Q: What does v2-sregTM give for the (100) face of In2Rh2Sn (P4/mbm, No. 127) (3.5 Å film)?
A: The calculated E_gap is 0.00 eV.

Q: What does DFT-HSE06 give for neutral interstitial S (S_i) in Pb3SSe5Sn3 (P3m1, No. 156) (36-atom cell)?
A: The calculated largest spacing between adjacent energy levels near the Fermi level is 0.723 eV and the calculated gap between the highest occupied and lowest unoccupied levels is 0.723 eV.

Q: What does vdW-DF3-opt1 give for Ag4Cu (P4/mmm, No. 123) (remark: doubtful: it includes the strain energy of another functional's geometry)?
A: The heat of formation is 0.05 eV per atom.

Q: What does DFT-r2SCAN give for a neutral Sn monovacancy (VSn) in AgAlSe4Sn (Imma, No. 74) (28-atom cell, from the pure elements) (remark: doubtful)?
A: The E_f is 4.03 eV.

Task: estimate the PET-OMat-S (machine-learned potential) result for the (010) face of Bi2Hf2PdRu (I-42d, No. 122) (9.0 Å film).
Answer: specific surface energy 1.17 J/m2

Task: estimate the r²SCAN+rVV10 result for a neutral C vacancy (3-fold site) in PbC4O4 (I41/amd) (36-atom cell, from the pure elements).
Answer: E_f 1.64 eV

Task: estimate the r²SCAN+rVV10 result for Nb substituting for Hf in HfTiNiSi2 (I-4m2) (1 in 5).
Answer: energy of substitution 0.85 eV

Q: What does DFT-PBEsol give for NbTaW2 (P4/mmm, No. 123)?
A: The bulk modulus B0 is 258 GPa.

Task: estimate the DFT-HSE06 result for substitutional Sn on the Ge site (SnGe) (site 1 of 2) in GeSbScTe4 (Cm, No. 8) (12.5% Sn) (remark: doubtful: the cells may differ in a second way, such as a distortion that only some of them made, so their differences needn't come from the stated change).
Answer: calculated largest spacing between adjacent energy levels near the Fermi level 0.513 eV and calculated gap between the highest occupied and lowest unoccupied levels 0.513 eV

Task: estimate the DFT-r2SCAN result for the (110) face of Al2Co3Ga (P4/mmm, No. 123) (8.0 Å film).
Answer: work function Φ 4.94 eV

Q: What does DFT-r2SCAN give for a neutral Nb antisite on the Si site (NbSi) (site 1 of 3) in C6NbSi3Ta2 (P3m1, No. 156) (36-atom cell)?
A: The average outward displacement of the defect's nearest neighbors is 0.141 Å and the maximum change in position of a host atom is 0.191 Å.

Task: estimate the DFT-r2SCAN result for the (101) face of Nb5RhTa4 (P4/mmm, No. 123) (9.6 Å film).
Answer: mean nearest-neighbor separation 2.726 Å, slab thickness between the outermost nuclei 8.651 Å and shortest nearest-neighbor distance 2.650 Å

Task: estimate the DFT (LDA) result for substitutional Sb on the Mo site (SbMo) in D019 Ir3Mo (1 in 6) (remark: doubtful: it includes the strain energy of another functional's geometry).
Answer: energy of substitution 1.95 eV

Task: estimate the DFT-HSE06 result for substitutional Sb on the Te site (SbTe) (next to 3 Ga) in a sheet of Ga4In2S3Te3 (1 in 9) (remark: doubtful: the k-mesh, or the interpolation on it, may be too coarse).
Answer: work function Φ 5.40 eV

Task: estimate the DFT-r2SCAN result for a neutral Ba vacancy in CsBa2Nb3O10 (P4/mmm) (32-atom cell, from the pure elements).
Answer: E_f 10.02 eV

Task: estimate the DFT-PBEsol result for a (100) film of Ba3Pd7In2 (about 14 Å thick (on the ordered crystal's own axes)) (remark: doubtful: a label or description may not fit the structure that was computed).
Answer: density of states within about 0.2 eV of the Fermi energy 0.483 states/eV per atom

Task: estimate the MS0 result for substitutional Pb on the Ge site (PbGe) in GeTaTi2 (P4/mmm, No. 123) (1 in 8) (remark: doubtful: it includes the strain energy of another functional's geometry).
Answer: energy of substitution 1.45 eV

Task: estimate the DFT-HSE06 result for a neutral Al monovacancy (VAl) in Al3Hf2Rh (R-3m, No. 166) (24-atom cell).
Answer: density of states within about 0.4 eV of the Fermi energy 0.557 states/eV per atom

Q: What does rVV10 give for a nanosheet of CaI3Tl (P2_1/m, No. 11) (4 layers)?
A: The ionization potential is 5.95 eV.

Q: What does N12 give for a neutral Sb monovacancy (VSb) (next to 2 Al and 2 In) in Al2AsIn3Sb4 (C2, No. 5) (30-atom cell, from the pure elements) (remark: doubtful: it includes the strain energy of another functional's geometry)?
A: The E_f is 3.01 eV.

Q: What does DFT-PBEsol give for the (11-20) face of Cu6Zn (R-3, No. 148) (10.1 Å film)?
A: The work function Φ is 4.52 eV.

Task: estimate the DFT (LDA) result for PdPt3Si4Zr2 (C222, No. 21).
Answer: calculated E_gap 0.00 eV

Q: What does PBEsol+DMFT give for a nanosheet of MnSe4Sn (C2/m, No. 12) (2 layers)?
A: The maximum long-time d-shell magnetic moment in the paramagnetic phase is 3.219 μ_B and the max. instantaneous d moment is 3.442 μ_B.

Task: estimate the rSCAN result for F4K2O2Os (C2/m, No. 12).
Answer: calculated E_gap 1.71 eV

Task: estimate the DFT-PBEsol result for a neutral Mo antisite on the Al site (MoAl) in AlMo2W (Fm-3m, No. 225) (32-atom cell).
Answer: density of states within about 0.4 eV of the Fermi energy 0.849 states/eV per atom

Task: estimate the PBEsol+D3(BJ) result for InAuSb2 (P3m1).
Answer: calculated E_gap 0.00 eV

Q: What does DFT-r2SCAN give for AgCuSe4Y2 (Pm, No. 6)?
A: The theoretical density is 5.604 g/cm^3, the mean nearest-neighbor separation is 2.614 Å, the length of lattice vector a is 6.657 Å, the b-axis lattice constant is 4.140 Å, the cell parameter along the c axis is 7.153 Å and the interaxial angle β in the conventional cell is 90.00 °.

Task: estimate the DFT-PBEsol result for FeIr2Rh (I-4m2, No. 119).
Answer: atomic volume 13.3 Å^3/atom

Task: estimate the DFT-PBEsol result for the (11-20) face of KLuO2 (P6_3/mmc, No. 194) (5.0 Å film).
Answer: calculated E_gap 1.50 eV

Task: estimate the HSEsol+SOC result for the (100) face of PbSn2Te3 (Immm, No. 71) (11.2 Å film) (remark: doubtful).
Answer: work function Φ 4.51 eV

Q: What does DFT (LDA) give for GaInS2Se (Cmc2_1, No. 36)?
A: The mh* (harmonic average over directions) is 0.867 m_e.

Task: estimate the HSEsol result for the (10-10) face of AlNiYb (P-62m, No. 189) (11.4 Å film).
Answer: calculated E_gap 0.00 eV